Computed values

Q: What does r2SCAN with semicore states give for a Zn atom (bonded to 5 O at 1.94 to 2.10 Å) in gallium zinc oxide (amorphous, 1 Ga per 2 Zn) (pristine structure from quench run 3) (remark: such values missed their lab check; a learned potential made the glass)?
A: The ⁶⁷Zn quadrupole coupling C_Q (eQV_zz/h) is 15.2 MHz.

Q: What does LAK on r2SCAN geometries give for a Zn atom (bonded to 4 O; 2.98 Å from the defect) at an O vacancy (charge 0; the missing O was bonded to 1 Ga and 3 Zn; nearest metals Ga at 1.6 Å, Zn at 1.7 Å, Zn at 1.8 Å, Zn at 2.7 Å and Zn at 3.0 Å) in amorphous indium gallium zinc oxide with an atomic ratio of In:Ga:Zn = 1:3:6 (remark: such values missed their lab check; a learned potential made the glass)?
A: The ⁶⁷Zn quadrupole coupling C_Q (eQV_zz/h) is -16.9 MHz.

Q: What does LAK on r2SCAN geometries give for a Zn atom (bonded to 4 O at 1.92 to 2.03 Å) in amorphous indium gallium zinc oxide with an atomic ratio of In:Ga:Zn = 1:2:1 (pristine structure from quench run 8) (remark: such values missed their lab check; a learned potential made the glass; the sign means little, as η is near 1)?
A: The ⁶⁷Zn quadrupole coupling C_Q (eQV_zz/h) is -17.3 MHz.

Q: What does LAK on r2SCAN geometries give for a Zn atom (bonded to 4 O; 3.58 Å from the defect) at an O vacancy with one H 2.2 Å away (charge -1; as H on metal; the missing O was bonded to 1 In and 3 Zn; the metals nearest to the vacant site are Zn at 1.6 Å, In at 1.9 Å, Zn at 2.1 Å, Zn at 2.2 Å and Zn at 3.2 Å) in indium zinc oxide (amorphous, 1 In per 3 Zn) (remark: such values missed their lab check; a learned potential made the glass; the structure isn't a minimum in HSE06; it may ionize in a larger cell; metals trap two of the electrons, and in HSE06 such forms are almost never as stable as charge +1)?
A: The ⁶⁷Zn quadrupole coupling C_Q (eQV_zz/h) is 17.9 MHz.

Q: What does HSE06 on r2SCAN geometries give for a Zn atom (bonded to 5 O; 3.78 Å from the defect) at an O vacancy holding one H (charge -1; as H on metal; the missing O was bonded to 1 Ga and 2 Zn; nearest metals Ga at 1.6 Å, Zn at 1.7 Å, Zn at 2.3 Å, Zn at 3.1 Å and Zn at 3.2 Å) in amorphous In-Ga-Zn oxide (In:Ga:Zn = 1:1:4) (remark: such values missed their lab check; a learned potential made the glass; metals trap two of the electrons, and in HSE06 such forms are almost never as stable as charge +1)?
A: The ⁶⁷Zn quadrupole coupling C_Q (eQV_zz/h) is -15.8 MHz.

Q: What does r2SCAN give for a Zn atom (bonded to 4 O; 2.81 Å from the defect) at interstitial H (charge -1; as a hydroxyl; nearest metals In at 2.7 Å, Zn at 2.7 Å, Ga at 2.8 Å, Zn at 2.8 Å and Zn at 3.3 Å) in amorphous indium gallium zinc oxide with an atomic ratio of In:Ga:Zn = 5:1:6 (remark: such values missed their lab check; a learned potential made the glass; it may ionize in a larger cell; metals trap two of the electrons, and in HSE06 such forms are almost never as stable as charge +1)?
A: The ⁶⁷Zn quadrupole coupling C_Q (eQV_zz/h) is 18.7 MHz and the EFG asymmetry parameter η is 0.64.

Task: estimate the r2SCAN result for a Zn atom (bonded to 4 O; 3.67 Å from the defect) at interstitial H (charge -1; as H on metal; nearest metals Ga at 1.7 Å, Ga at 1.8 Å, Ga at 2.8 Å, Ga at 3.0 Å and Ga at 3.6 Å) in gallium zinc oxide (amorphous, 5 Ga per 1 Zn) (remark: such values missed their lab check; a learned potential made the glass; usually not the lowest form at this charge; includes a lasting rearrangement of the glass).
Answer: ⁶⁷Zn quadrupole coupling C_Q (eQV_zz/h) -13.1 MHz and EFG asymmetry parameter η 0.77

Q: What does r2SCAN give for a Zn atom (neighbours O at 1.98, 1.98 and 2.05 Å; H at 1.63 Å; nearest metal In at 3.16 Å; 1.63 Å from the defect) at an O vacancy holding two H (charge +2; as one H on metal and a hydroxyl; the missing O was bonded to 2 In and 1 Zn; nearest metals Zn at 1.9 Å, In at 2.3 Å, In at 2.5 Å, Zn at 2.7 Å and In at 3.4 Å) in indium zinc oxide (amorphous, 5 In per 1 Zn) (remark: such values missed their lab check; a learned potential made the glass; the sign means little, as η is near 1)?
A: The ⁶⁷Zn quadrupole coupling C_Q (eQV_zz/h) is 11.1 MHz and the EFG asymmetry parameter η is 0.97.

Task: estimate the HSE06 on r2SCAN geometries result for a Zn atom (bonded to 5 O; to 4 O without the defect; 2.77 Å from the defect) at interstitial H (charge -1; as a hydroxyl; nearest metals Zn at 2.4 Å, Zn at 2.5 Å, Zn at 2.6 Å, Zn at 2.8 Å and In at 3.3 Å) in indium zinc oxide (amorphous, 1 In per 1 Zn) (remark: such values missed their lab check; a learned potential made the glass; it may ionize in a larger cell; metals trap two of the electrons, and in HSE06 such forms are almost never as stable as charge +1).
Answer: ⁶⁷Zn quadrupole coupling C_Q (eQV_zz/h) -24.1 MHz

Task: estimate the LAK on r2SCAN geometries result for a Zn atom (bonded to 4 O; 2.59 Å from the defect) at interstitial H (charge +1; as a hydroxyl; nearest metals Zn at 2.4 Å, Zn at 2.6 Å, Zn at 2.8 Å, Ga at 2.9 Å and In at 3.0 Å) in amorphous indium gallium zinc oxide with an atomic ratio of In:Ga:Zn = 1:1:2 (remark: such values missed their lab check; a learned potential made the glass; includes a lasting rearrangement of the glass).
Answer: ⁶⁷Zn quadrupole coupling C_Q (eQV_zz/h) 18.4 MHz

Task: estimate the LAK on r2SCAN geometries result for a Zn atom (bonded to 4 O; 3.72 Å from the defect) at interstitial H (charge -1; as a hydroxyl; nearest metals Zn at 2.4 Å, Zn at 2.4 Å, Zn at 2.7 Å, Zn at 2.7 Å and Zn at 3.0 Å) in indium zinc oxide (amorphous, 1 In per 5 Zn) (remark: such values missed their lab check; a learned potential made the glass; it may ionize in a larger cell; metals trap two of the electrons, and in HSE06 such forms are almost never as stable as charge +1; includes a lasting rearrangement of the glass).
Answer: ⁶⁷Zn quadrupole coupling C_Q (eQV_zz/h) -25.3 MHz

Task: estimate the HSE06 on r2SCAN geometries result for a Zn atom (bonded to 5 O; to 6 O without the defect; 3.79 Å from the defect) at an O vacancy holding one H (charge -1; as H on metal; the missing O was bonded to 3 In; nearest metals In at 1.9 Å, In at 2.2 Å, In at 2.2 Å, Zn at 3.5 Å and Zn at 3.5 Å) in amorphous indium gallium zinc oxide with an atomic ratio of In:Ga:Zn = 3:1:2 (remark: such values missed their lab check; a learned potential made the glass; it may ionize in a larger cell; metals trap two of the electrons, and in HSE06 such forms are almost never as stable as charge +1; includes a lasting rearrangement of the glass).
Answer: ⁶⁷Zn quadrupole coupling C_Q (eQV_zz/h) 21.3 MHz